{"formula": "Σ3 [1-10]-axis symmetric tilt grain boundary with (111) boundary plane in fcc Au", "case": "pulled along its normal at 0 K with the lateral lattice held, 12-site bicrystal 2.9 Å across at its narrowest with boundaries 14 Å apart", "xc": "r²SCAN", "remark": "not checked against measurements; the boundary gave way in part first, so it may depend much on the loading steps; too small to tell from the scatter between runs", "change in the ideal tensile strength from the perfect crystal's (that being pulled the same way in its smallest cell) [%]": -9.7}
{"formula": "CsCl-type IrAl, Σ3 (112)[1-10] symmetric tilt GB", "case": "pulled along its normal at 0 K with the lateral lattice held, 40-site bicrystal 4.2 Å across at its narrowest with boundaries 12 Å apart", "xc": "r²SCAN", "remark": "not checked against measurements", "change in the ideal tensile strength from the perfect crystal's (that being pulled the same way in its smallest cell) [%]": -12.0}
{"formula": "(10-15)[1-210] symmetric tilt grain boundary in hcp Ru", "case": "pulled along its normal at 0 K with the lateral lattice held, 60-site bicrystal 2.7 Å across at its narrowest with boundaries 12 Å apart", "xc": "PBEsol", "remark": "not checked against measurements", "change in the ideal tensile strength from the perfect crystal's (that being pulled the same way in its smallest cell) [%]": -32.7}